Tl₃AsSe₄ (Pnma)
functional: r²SCAN+rVV10
electron effective mass: 1.00 m_e